Simulation summary

| Crystal | System | Theory | Remark | Result |
|---|---|---|---|---|
| F-covered AlN(0001) (3 F per 4 topmost Al) | surface Al atom (bonded to 3 N, and to C of the adsorbate; 1.6 Å below the adsorbate-free surface's top heavy atom) beside reacted ZnEt2 (split into C2H5Zn (on F) and C2H5 (on Al)), adsorbate coverage of 1.00 per nm² | r2SCAN ΔSCF on r2SCAN+rVV10 geometries | its lab check passed, but had no case like this; the slab has an unscreened polarization field; the slab's own field lowers the top's lines by roughly 0.55 eV against the substrate's; other products may be lower | ΔBE(Al 2p3/2) vs. the substrate peak -0.91 eV; Al 2p3/2 XPS shift due to initial-state effects, measured from the substrate's own peak -1.01 eV |
| clean GaN(10-10) | Al atom (in C4H10AlO; bonded to O and C, and to 2 N and Ga of the surface) of reacted AlMe2(OiPr) (split into C4H10AlO (on Ga and N) and CH3 (on Ga)), adsorbate coverage of 1.01 per nm² | r2SCAN ΔSCF on r2SCAN+rVV10 geometries | not checked against measurements; other products may be lower | Al 2p3/2 core-level shift relative to Al bonded to O and 2 C in gas-phase AlMe2(OiPr) -0.52 eV; initial-state part of the Al 2p3/2 shift (relative to Al bonded to O and 2 C in gaseous AlMe2(OiPr)) 1.23 eV; screening (final-state) part of the Al 2p3/2 binding-energy shift vs. Al bonded to O and 2 C in gas-phase dimethylaluminum isopropoxide -1.75 eV |
| surface-hydroxylated (0001) α-Al2O3 (areal density of bridging OH = 15.3 nm⁻²) | Al atom (in C4H13AlN; bonded to 2 H and N, and to 2 O of the surface) of the adsorbed product of the step O-H* + AlH3(NEtMe2) → O-AlH2(NEtMe2)* + H2, adsorbate coverage of 0.73 per nm² | PBEsol ΔSCF on r2SCAN+rVV10 geometries | not checked against measurements; the product may have lower forms | core-level Al 2p3/2 binding-energy shift (relative to Al bonded to 3 H and N in gaseous AlH3(NEtMe2)) -1.16 eV |
| Ru(0001) slab with H adatoms in threefold fcc sites at full monolayer coverage | Al atom (in a molecule with no bond to the surface; bonded to 3 C) of intact adsorbed AlEt3, adsorbate coverage of 0.99 per nm² | PBEsol ΔSCF on r2SCAN+rVV10 geometries | not checked against measurements; a charge-transfer final state, so the main line may lie higher | core-level Al 2p3/2 binding-energy shift (relative to Al bonded to 3 C in gaseous AlEt3, after adding the adsorbate-free surface's work function) -1.73 eV |
| bare β-Ga2O3(010) | Al atom (in C4H10Al; bonded to 2 C, and to 2 O of the surface) of reacted AlEt3 (split into C4H10Al (on Ga and O) and C2H5 (on Ga)), coverage 0.73 per nm² | HSE06 ΔSCF on r2SCAN+rVV10 geometries | not checked against measurements; the surface is metastable, as it has a lower form; other products may be lower | Al 2p3/2 core-electron binding energy shift (ΔCEBE) from Al attached to 3 C in gaseous Al(C2H5)3 1.02 eV |